Calculated properties

[r2SCAN with half a core hole] a-InGaZnO4 at a low density of 5.53 g/cm³, O atom (neighbours Zn at 1.88 Å (which has 2 O), Zn at 1.89 Å (4 O), In at 2.14 Å (5 O); 3.3 Å from the defect) at an O vacancy (charge 0; the missing O was bonded to 2 In, 1 Ga and 1 Zn; nearest metals Zn at 1.5 Å, Ga at 1.6 Å, In at 2.3 Å, In at 2.6 Å and Zn at 3.8 Å), convolved with a 1 eV broadening function, energies calibrated on the observed peak of ZnO (remark: not checked against measurements; a learned potential made the glass): O K-edge absorption cross section at the 1st of 2 peaks = 1.00 Mb, absolute height of the 2nd of 2 peaks in the oxygen K-edge absorption spectrum = 0.60 Mb
[LAK with a full core hole on r2SCAN geometries] amorphous multicomponent oxide with In, Ga and Zn cations in a mole ratio of 3:1:2, O atom (neighbours Zn at 1.96 Å (which has 4 O), Zn at 1.97 Å (4 O), Zn at 1.98 Å (4 O), Zn at 2.01 Å (4 O)), sample from quench run 3, no defects, structurally rearranged to lower energy, line broadening of 1 eV, absolute energy scale set by the measured peak of ZnO (remark: not checked against measurements; a learned potential made the glass): O K-edge absorption cross section at the 1st of 2 peaks = 1.25 Mb, absolute height of the 2nd of 2 peaks in the oxygen K-edge absorption spectrum = 0.53 Mb
[r2SCAN with a full core hole] amorphous In-Ga-Zn oxide (In:Ga:Zn = 1:3:6), O atom (of a hydroxyl; neighbours Ga at 1.89 Å (which has 4 O), Zn at 2.00 Å (4 O); H at 0.969 Å; 0.97 Å from the defect) at interstitial H (charge +1; as a hydroxyl; nearest metals Ga at 2.4 Å, Zn at 2.4 Å, Ga at 2.6 Å, In at 2.9 Å and Ga at 3.1 Å), 1 eV broadening, energy scale calibrated to ZnO's measured peak (remark: not checked against measurements; a learned potential made the glass): O K-edge absorption cross section at the 1st of 2 peaks = 1.29 Mb, absolute height of the 2nd of 2 peaks in the oxygen K-edge absorption spectrum = 1.16 Mb
[r2SCAN with half a core hole] amorphous multicomponent oxide with In, Ga and Zn cations in a mole ratio of 4:2:3, O atom (of a hydroxyl; neighbours Zn at 1.94 Å (which has 5 O), In at 2.11 Å (5 O); H at 1.017 Å; 1.02 Å from the defect) at interstitial H (charge +1; as a hydroxyl; nearest metals Zn at 2.3 Å, In at 2.4 Å, Ga at 2.5 Å, Zn at 2.7 Å and In at 3.0 Å), convolved with a 1 eV broadening function, energies calibrated on the observed peak of ZnO (remark: not checked against measurements; a learned potential made the glass; includes a lasting rearrangement of the glass): O K-edge absorption cross section at the 1st of 3 peaks = 0.92 Mb, absolute height of the 2nd of 3 peaks in the oxygen K-edge absorption spectrum = 0.71 Mb, O K-edge XANES peak cross-section (peak 3 of 3) = 1.29 Mb
[r2SCAN with half a core hole] amorphous multicomponent oxide with In, Ga and Zn cations in a mole ratio of 4:1:1, O atom (of a hydroxyl; neighbours In at 2.17 Å (which has 5 O), In at 2.24 Å (6 O), In at 2.33 Å (6 O); H at 0.977 Å; 0.98 Å from the defect) at interstitial H (charge +1; as a hydroxyl; nearest metals In at 2.5 Å, In at 2.6 Å, In at 2.8 Å, Ga at 3.1 Å and In at 3.1 Å), convolved with a 1 eV broadening function, energies calibrated on the observed peak of ZnO (remark: not checked against measurements; a learned potential made the glass): O K-edge absorption cross section at the 1st of 2 peaks = 0.86 Mb, absolute height of the 2nd of 2 peaks in the oxygen K-edge absorption spectrum = 1.35 Mb
[r2SCAN with half a core hole] amorphous multicomponent oxide with In, Ga and Zn cations in a mole ratio of 5:1:3, O atom (neighbours Ga at 1.90 Å (which has 5 O), Zn at 2.16 Å (4 O), In at 2.16 Å (5 O), Zn at 2.17 Å (5 O); 2.49 Å from the defect) at an O vacancy (charge +2; the missing O was bonded to 3 In and 1 Ga; nearest metals In at 2.3 Å, In at 2.3 Å, Ga at 2.5 Å, In at 2.6 Å and In at 3.4 Å), convolved with a 1 eV broadening function, energies calibrated on the observed peak of ZnO (remark: not checked against measurements; a learned potential made the glass): O K-edge absorption cross section at the 1st of 2 peaks = 1.29 Mb, absolute height of the 2nd of 2 peaks in the oxygen K-edge absorption spectrum = 0.67 Mb
[r2SCAN with half a core hole] amorphous ternary oxide containing indium and gallium in a mole ratio of 1 to 1, O atom (neighbours Ga at 1.84 Å (which has 4 O), Ga at 1.85 Å (4 O), In at 2.12 Å (6 O)), defect-free, melt-quenched sample 1, broadened by 1 eV, energy scale aligned to the experimental peak of ZnO (remark: not checked against measurements; a learned potential made the glass): O K-edge absorption cross section at the 1st of 2 peaks = 0.97 Mb, absolute height of the 2nd of 2 peaks in the oxygen K-edge absorption spectrum = 1.04 Mb
[r2SCAN with a full core hole] a-In2O3, O atom (neighbours In at 2.07 Å (which has 5 O), In at 2.08 Å (6 O), In at 2.14 Å (6 O)), defect-free, melt-quenched sample 2, broadened by 1 eV, energy scale aligned to the experimental peak of ZnO (remark: not checked against measurements; a learned potential made the glass): O K-edge absorption cross section at the 1st of 2 peaks = 0.81 Mb, absolute height of the 2nd of 2 peaks in the oxygen K-edge absorption spectrum = 0.95 Mb
[r2SCAN with half a core hole] amorphous In-Ga-Zn oxide (In:Ga:Zn = 5:1:6), O atom (of a hydroxyl; neighbours Zn at 2.02 Å (which has 4 O), In at 2.13 Å (5 O), In at 2.52 Å (6 O); H at 1.014 Å; 1.01 Å from the defect) at interstitial H (charge +1; as a hydroxyl; nearest metals Zn at 2.5 Å, In at 2.5 Å, Ga at 2.6 Å, Zn at 2.7 Å and Zn at 3.0 Å), 1 eV broadening, energy scale calibrated to ZnO's measured peak (remark: not checked against measurements; a learned potential made the glass; includes a lasting rearrangement of the glass): O K-edge absorption cross section at the 1st of 3 peaks = 0.63 Mb, absolute height of the 2nd of 3 peaks in the oxygen K-edge absorption spectrum = 0.58 Mb, O K-edge XANES peak cross-section (peak 3 of 3) = 1.37 Mb
[r2SCAN with a full core hole] amorphous multicomponent oxide with In, Ga and Zn cations in a mole ratio of 1:1:4, O atom (neighbours Ga at 1.88 Å (which has 5 O), Zn at 1.93 Å (4 O), In at 2.06 Å (5 O)), defect-free, melt-quenched sample 1, broadened by 1 eV, energy scale aligned to the experimental peak of ZnO (remark: not checked against measurements; a learned potential made the glass): O K-edge absorption cross section at the 1st of 5 peaks = 0.89 Mb, absolute height of the 2nd of 5 peaks in the oxygen K-edge absorption spectrum = 0.71 Mb, O K-edge XANES peak cross-section (peak 3 of 5) = 0.71 Mb, O K-edge absorption cross section at the 4th of 5 peaks = 0.67 Mb, O K-edge absorption cross section at the 5th of 5 peaks = 0.63 Mb
[LAK with a full core hole on r2SCAN geometries] amorphous Ga2O3, O atom (neighbours Ga at 1.82 Å (which has 4 O), Ga at 1.87 Å (5 O), Ga at 1.94 Å (5 O); 3.14 Å from the defect) at an O vacancy (charge +2; the missing O was bonded to 3 Ga; nearest metals Ga at 1.8 Å, Ga at 2.2 Å, Ga at 2.4 Å, Ga at 2.4 Å and Ga at 3.2 Å), 1 eV broadening, energy scale calibrated to ZnO's measured peak (remark: not checked against measurements; a learned potential made the glass; includes a lasting rearrangement of the glass): O K-edge absorption cross section at the 1st of 2 peaks = 1.07 Mb, absolute height of the 2nd of 2 peaks in the oxygen K-edge absorption spectrum = 0.54 Mb
[r2SCAN with a full core hole] amorphous multicomponent oxide with In, Ga and Zn cations in a mole ratio of 10:1:1, O atom (neighbours In at 2.01 Å (which has 5 O), Ga at 2.04 Å (5 O), In at 2.12 Å (6 O), In at 2.20 Å (5 O)), defect-free, melt-quenched sample 3, broadened by 1 eV, energy scale aligned to the experimental peak of ZnO (remark: not checked against measurements; a learned potential made the glass): O K-edge absorption cross section at the 1st of 2 peaks = 0.83 Mb, absolute height of the 2nd of 2 peaks in the oxygen K-edge absorption spectrum = 0.93 Mb
[r2SCAN with a full core hole] amorphous ternary oxide containing indium and zinc in a mole ratio of 1 to 1, O atom (neighbours Zn at 1.93 Å (which has 5 O), Zn at 1.98 Å (4 O), Zn at 2.01 Å (4 O), In at 2.25 Å (6 O)), defect-free, melt-quenched sample 3, broadened by 1 eV, energy scale aligned to the experimental peak of ZnO (remark: not checked against measurements; a learned potential made the glass): O K-edge absorption cross section at the 1st of 3 peaks = 0.95 Mb, absolute height of the 2nd of 3 peaks in the oxygen K-edge absorption spectrum = 0.97 Mb, O K-edge XANES peak cross-section (peak 3 of 3) = 0.42 Mb
[r2SCAN with a full core hole] amorphous ternary oxide containing indium and gallium in a mole ratio of 3 to 1, O atom (neighbours Ga at 1.82 Å (which has 4 O), In at 2.14 Å (5 O), In at 2.19 Å (5 O)), defect-free, melt-quenched sample 3, broadened by 1 eV, energy scale aligned to the experimental peak of ZnO (remark: not checked against measurements; a learned potential made the glass): O K-edge absorption cross section at the 1st of 4 peaks = 1.15 Mb, absolute height of the 2nd of 4 peaks in the oxygen K-edge absorption spectrum = 0.77 Mb, O K-edge XANES peak cross-section (peak 3 of 4) = 0.59 Mb, O K-edge absorption cross section at the 4th of 4 peaks = 0.40 Mb
[LAK with a full core hole on r2SCAN geometries] amorphous multicomponent oxide with In, Ga and Zn cations in a mole ratio of 1:1:2, O atom (neighbours Zn at 1.92 Å (which has 5 O), Ga at 2.06 Å (6 O), Zn at 2.08 Å (4 O), In at 2.12 Å (6 O)), defect-free, melt-quenched sample 2, broadened by 1 eV, energy scale aligned to the experimental peak of ZnO (remark: not checked against measurements; a learned potential made the glass): O K-edge absorption cross section at the 1st of 3 peaks = 1.12 Mb, absolute height of the 2nd of 3 peaks in the oxygen K-edge absorption spectrum = 0.86 Mb, O K-edge XANES peak cross-section (peak 3 of 3) = 0.44 Mb
[r2SCAN with half a core hole] amorphous In-Ga-Zn oxide (In:Ga:Zn = 1:2:1), O atom (neighbours Ga at 1.85 Å (which has 4 O), Ga at 1.86 Å (4 O), Ga at 2.01 Å (6 O)), defect-free, quenched sample 3, 1 eV broadening, energy scale calibrated to ZnO's measured peak (remark: not checked against measurements; a learned potential made the glass): O K-edge absorption cross section at the 1st of 2 peaks = 1.48 Mb, absolute height of the 2nd of 2 peaks in the oxygen K-edge absorption spectrum = 0.76 Mb
[r2SCAN with a full core hole] amorphous In-Ga-Zn oxide (In:Ga:Zn = 1:3:2), O atom (neighbours Ga at 1.86 Å (which has 4 O), Ga at 1.87 Å (4 O), Zn at 2.16 Å (4 O), Zn at 2.33 Å (4 O)), defect-free, quenched sample 2, rearranged to a lower form, 1 eV broadening, energy scale calibrated to ZnO's measured peak (remark: not checked against measurements; a learned potential made the glass): O K-edge absorption cross section at the 1st of 3 peaks = 1.28 Mb, absolute height of the 2nd of 3 peaks in the oxygen K-edge absorption spectrum = 1.15 Mb, O K-edge XANES peak cross-section (peak 3 of 3) = 0.38 Mb
[LAK with a full core hole on r2SCAN geometries] amorphous multicomponent oxide with In, Ga and Zn cations in a mole ratio of 2:2:1, O atom (neighbours Ga at 1.84 Å (which has 4 O), Zn at 1.94 Å (4 O), Ga at 1.97 Å (5 O)), defect-free, melt-quenched sample 2, broadened by 1 eV, energy scale aligned to the experimental peak of ZnO (remark: not checked against measurements; a learned potential made the glass): O K-edge absorption cross section at the 1st of 3 peaks = 1.15 Mb, absolute height of the 2nd of 3 peaks in the oxygen K-edge absorption spectrum = 0.90 Mb, O K-edge XANES peak cross-section (peak 3 of 3) = 0.68 Mb
[LAK with a full core hole on r2SCAN geometries] amorphous multicomponent oxide with In, Ga and Zn cations in a mole ratio of 2:1:2, O atom (neighbours Ga at 1.87 Å (which has 4 O), Ga at 1.88 Å (4 O), Zn at 2.16 Å (5 O); 1.51 Å from the defect) at an O vacancy (charge +2; the missing O was bonded to 2 In, 1 Ga and 1 Zn; nearest metals Zn at 1.9 Å, Ga at 2.0 Å, In at 2.4 Å, In at 2.6 Å and Ga at 3.3 Å), convolved with a 1 eV broadening function, energies calibrated on the observed peak of ZnO (remark: not checked against measurements; a learned potential made the glass): O K-edge absorption cross section at the 1st of 3 peaks = 1.26 Mb, absolute height of the 2nd of 3 peaks in the oxygen K-edge absorption spectrum = 0.54 Mb, O K-edge XANES peak cross-section (peak 3 of 3) = 0.52 Mb